Calculated properties

We ran r2SCAN+rVV10 on a (0 1 1) slab of lanthanum lutetium selenide (LaLuSe₃) in Cmcm, no. 63 and found that its E_surf is 0.71 J/m2.